Computed values

WN (Pm-3m), Cd on N's site by RPBE on r2SCAN geometries (remark: not checked against measurements) -> solution energy of Cd relative to bulk Cd and N2 5.17 eV
TaN (P-62m), Sc replacing Ta, the lowest of the inequivalent sites by optB86b-vdW on r2SCAN geometries (remark: not checked against measurements; may not be converged with the cell's size) -> heat of solution of scandium (references: bulk Sc and bulk Ta) -1.96 eV
MoSi2 (I4/mmm), Ca on Si's site by r²SCAN (remark: not checked against measurements; may not be converged with the cell's size) -> heat of solution of calcium (references: bulk Ca and bulk Si) 3.63 eV
V2N (P-31m), Mn replacing N, the lowest of the inequivalent sites, rich limits set by the pure elements or spontaneous vacancies, ignoring other compounds by optB86b-vdW on r2SCAN geometries (remark: not checked against measurements) -> Mn impurity formation energy in the V-rich limit, referenced to bulk Mn 2.48 eV, Mn impurity formation energy in the N-rich limit, referenced to bulk Mn 5.77 eV
TiSi2 (Cmcm), W replacing Si, the lowest of the inequivalent sites, rich limits set by the pure elements or spontaneous vacancies, ignoring other compounds by PBEsol on r2SCAN geometries (remark: not checked against measurements) -> W impurity formation energy in the Ti-rich limit, referenced to bulk W 0.99 eV, W impurity formation energy in the Si-rich limit, referenced to bulk W 1.99 eV
W2C (P-31m), Cl trapped at a vacancy of C, the lowest of the inequivalent C sites, Cl next to 6 W and 7 C, including the vacancy's formation, Cl taken from Cl2 gas, removed C referred to the pure element by r²SCAN (remark: not checked against measurements) -> solution energy without ZPE correction 4.38 eV, dissolution energy including zero-point vibrational energy 4.42 eV
V2AlC (P63/mmc), interstitial Ge atom by r²SCAN (remark: not checked against measurements) -> solution energy of Ge relative to bulk Ge 3.63 eV
Ni2Si (Pnma), interstitial B, most stable site, B next to 5 Ni and 3 Si, B taken from α-rhombohedral B by r²SCAN (remark: not checked against measurements) -> solution energy without ZPE correction 2.15 eV
NbN (P-6m2), Pt replacing Nb by optB86b-vdW on r2SCAN geometries (remark: not checked against measurements) -> heat of solution of platinum (references: bulk Pt and bulk Nb) 4.56 eV
Nb (Im-3m), substitutional Hf impurity by RPBE on r2SCAN geometries (remark: not checked against measurements) -> solution energy of Hf relative to bulk Hf 0.26 eV
interstitial metal impurity, Y, in hydrogenated amorphous Si with 10 at.% H, charge +3, Fermi level at mid-gap, mean over cells' lowest sites by HSE06 on r2SCAN geometries (remark: not checked against measurements; a learned potential made the glass; the glass settled further in some cells) -> E_sol (ref. free Y atom) -4.15 eV
NbSi2 (P6222), interstitial B atom, most stable site, B next to 4 Si and 4 Nb, B taken from B2H6 with release of H2 by r2SCAN+rVV10 on rescaled r2SCAN geometries (remark: not checked against measurements) -> solution energy without ZPE correction 0.97 eV, E_sol incl. r2SCAN ZPE 0.64 eV
Ta2C (P-3m1), Li replacing Ta by optB86b-vdW on r2SCAN geometries (remark: not checked against measurements) -> heat of solution of lithium (references: bulk Li and bulk Ta) 2.98 eV
extra germanium atom in organosilicate glass (SiCOH) with one methyl group per three Si, charge 0, mean over cells' lowest sites by r2SCAN+rVV10 on r2SCAN geometries (remark: not checked against measurements; the glass is a bond-switching model) -> solution energy referenced to bulk Ge 2.01 eV, E_sol (ref. free Ge atom) -2.05 eV
Zr2Al2O7 glass, one H2 molecule, at one cell's lowest site, centred 2.38 Å from the nearest atom of the undisturbed glass, closest contact H to O 2.11 Å by rev-vdW-DF2 on r2SCAN+rVV10 geometries (remark: not checked against measurements; a learned potential made the glass; for the intact gas, which may also react with the glass) -> solution energy (relative to the free gas, negative if bound) 0.21 eV
RhAl (Pm-3m), Pt replacing Rh, rich limits set by the pure elements or spontaneous vacancies, ignoring other compounds by PBEsol on r2SCAN geometries (remark: not checked against measurements) -> Pt impurity formation energy in the Rh-rich limit, referenced to bulk Pt 0.50 eV, Pt impurity formation energy in the Al-rich limit, referenced to bulk Pt -1.43 eV
PtAl2 (Fm-3m), Sc replacing Al by optB86b-vdW on r2SCAN geometries (remark: not checked against measurements) -> heat of solution of scandium (references: bulk Sc and bulk Al) -0.06 eV
WC (P-6m2), Rh replacing C by RPBE on r2SCAN geometries (remark: not checked against measurements) -> solution energy of Rh relative to bulk Rh and diamond 7.26 eV
Ga2O3 glass, one Ar atom, at one cell's lowest site, centred 2.62 Å from the nearest atom of the undisturbed glass, closest contact Ar to O 2.85 Å by rev-vdW-DF2 on r2SCAN+rVV10 geometries (remark: not checked against measurements; a learned potential made the glass) -> solution energy (relative to the free gas, negative if bound) 0.39 eV
ZrSi2 (Cmcm), interstitial Mo atom by optB86b-vdW on r2SCAN geometries (remark: not checked against measurements) -> solution energy of Mo relative to bulk Mo 1.51 eV
Ti (P63/mmc), substitutional K impurity by PBEsol on r2SCAN geometries (remark: not checked against measurements) -> solution energy of K relative to bulk K 4.46 eV
additional titanium atom in the amorphous Al2O3 matrix, charge +4, Fermi level at mid-gap, mean over cells' lowest sites by r2SCAN+rVV10 on r2SCAN geometries (remark: not checked against measurements; a learned potential made the glass) -> solution energy referenced to bulk Ti -0.74 eV, E_sol (ref. free Ti atom) -5.62 eV
ZrC (Fm-3m), interstitial Li atom by RPBE on r2SCAN geometries (remark: not checked against measurements) -> solution energy of Li relative to bulk Li 3.26 eV
additional cobalt atom in the amorphous SrTiO3 matrix, charge +1, Fermi level at mid-gap, mean over cells' lowest sites by PBEsol on r2SCAN geometries (remark: not checked against measurements; a learned potential made the glass) -> solution energy referenced to bulk Co 1.20 eV, E_sol (ref. free Co atom) -4.62 eV
OsAl (Pm-3m), Ir replacing Al, rich limits set by the pure elements or spontaneous vacancies, ignoring other compounds by RPBE on r2SCAN geometries (remark: not checked against measurements) -> Ir impurity formation energy in the Os-rich limit, referenced to bulk Ir 1.24 eV, Ir impurity formation energy in the Al-rich limit, referenced to bulk Ir 1.97 eV
NbC (Fm-3m), Ir on Nb's site by r²SCAN (remark: not checked against measurements) -> heat of solution of iridium (references: bulk Ir and bulk Nb) 4.13 eV
CoSi (P213), interstitial P, most stable site, P takes a site of Si and pushes that atom out, P next to 6 Co and 2 Si, one Si atom moved from its own site to a site of Co, host Co displaced off the lattice sites, P taken from P2 gas by r²SCAN (remark: not checked against measurements) -> solution energy without ZPE correction 4.95 eV, dissolution energy including zero-point vibrational energy 5.00 eV
HfC (Fm-3m), Zn replacing C, rich limits set by the pure elements or spontaneous vacancies, ignoring other compounds by PBEsol on r2SCAN geometries (remark: not checked against measurements) -> Zn impurity formation energy in the Hf-rich limit, referenced to bulk Zn 2.37 eV, Zn impurity formation energy in the C-rich limit, referenced to bulk Zn 3.58 eV
Mo3Si (Pm-3n), interstitial Ti atom by r²SCAN (remark: not checked against measurements; it pushes an atom of Mo off its site) -> solution energy of Ti relative to bulk Ti 6.65 eV
Ti2CN (I41/amd), Ir replacing C, an ordered alloy by optB86b-vdW on r2SCAN geometries (remark: not checked against measurements) -> solution energy of Ir relative to bulk Ir and diamond 5.83 eV
additional bismuth atom in the amorphous Cu50Ta50 matrix, relaxed from the largest voids, mean over sites by RPBE on r2SCAN geometries (remark: not checked against measurements; a learned potential made the glass) -> solution energy referenced to bulk Bi 1.72 eV
an extra Mn atom in amorphous HfSiO4, charge +2, Fermi level at mid-gap, mean over cells' lowest sites by r2SCAN+rVV10 on r2SCAN geometries (remark: not checked against measurements; a learned potential made the glass) -> solution energy referenced to bulk Mn -1.14 eV, E_sol (ref. free Mn atom) -4.60 eV